DFT results

Task: estimate the r2SCAN result for orthorhombic CoNi₃ [Pmm2].
Answer: interband ε2 (0.5 eV) 60, interband ε2 (0.75 eV) 39, interband ε2 (1 eV) 32, interband ε2 (1.25 eV) 37, interband ε2 (1.5 eV) 35 and interband ε2 (2 eV) 26

Task: estimate the r2SCAN result for tetragonal Ag₂Pd₅Y [I4/mmm].
Answer: interband ε2 (3 eV) 14 and interband ε2 (5 eV) 6.1

Task: estimate the r2SCAN result for tetragonal Sc₂TiZn₃ [P4/mmm].
Answer: interband ε2 (3 eV) 12 and interband ε2 (5 eV) 6.4

Task: estimate the r2SCAN result for Y3TiNi8 [R3m].
Answer: interband ε2 (0.5 eV) 86, interband ε2 (0.75 eV) 76, interband ε2 (1 eV) 55, interband ε2 (1.25 eV) 43, interband ε2 (1.5 eV) 38 and interband ε2 (2 eV) 22